{"compound": "surface reaction N2O* → NO* + N* over Rh(111) in the presence of 1.9 adsorbed acac groups per nm²", "system": "1.57 nm² cell, acac: acetylacetonate", "method": "r²SCAN+rVV10//rev-vdW-DF2", "remark": "not checked against measurements; the slab's lower magnetic state isn't used", "reaction energy E_rxn, non-interacting separate adsorbates [eV]": -2.08}
{"compound": "surface reaction CH2CO_ads → CH2_ads + CO_ads over Ir(100)", "method": "optB88-vdW//rev-vdW-DF2", "remark": "not checked against measurements", "reaction energy E_rxn, non-interacting separate adsorbates [eV]": -0.69}
{"compound": "the reaction Hf(NH3)F2* → HfF2* + NH3* on Hf/N-terminated HfN(100)", "method": "optB88-vdW//rev-vdW-DF2", "remark": "this method puts whole depositions too far uphill", "reaction energy E_rxn, non-interacting separate adsorbates [eV]": 0.03}
{"compound": "reaction Al(CH3CH(CH2)CH3)(Me-amd)* → Al(Me-amd)* + CH3CH(CH2)CH3* on Al-terminated Ni2Al3(10-11)", "system": "Me-amd: N,N'-dimethylacetamidinate", "method": "optB88-vdW//rev-vdW-DF2", "remark": "this method puts whole depositions too far uphill", "reaction energy E_rxn, non-interacting separate adsorbates [eV]": 0.28}
{"compound": "Ru(10-10) with 1.1 F/nm² on the terrace", "system": "etch step *Ru + *F → RuF(g) (the Ru is an adatom, and takes F from the terrace), A = 0.92 nm² per surface cell", "method": "rev-vdW-DF2//r²SCAN+rVV10", "remark": "not checked against measurements; its electronic state is in doubt; r2SCAN+rVV10's magnetism here may be an artefact", "reaction energy with the adsorbed products as the final state [eV]": 0.14, "reaction energy to the adsorbed product in its lowest form found [eV]": -0.38}
{"compound": "fragmentation of surface-bound SiI3OH into surface-bound SiI3 and OH on the silicon-terminated (10-11) face of MoSi2 in its hexagonal form", "method": "optB88-vdW//rev-vdW-DF2", "remark": "not checked against measurements; the surface itself rearranges; an adsorbate has partly split", "reaction energy E_rxn, non-interacting separate adsorbates [eV]": -0.97}
{"compound": "the reaction Al(CH3)3I* → Al(CH3)2I* + CH3* on Al/Cu-terminated θ-CuAl2(101)", "method": "RPBE//rev-vdW-DF2", "remark": "this method puts whole depositions too far uphill; an adsorbate has partly split", "reaction energy E_rxn, non-interacting separate adsorbates [eV]": -0.39}
{"compound": "ZrBr4* + AlI2* → AlBrI2* + ZrBr3* on the Al-terminated (110) surface of D0₂₃ ZrAl3", "method": "r²SCAN+rVV10//rev-vdW-DF2", "remark": "this method puts whole depositions too far uphill", "reaction energy E_rxn, non-interacting separate adsorbates [eV]": 0.52}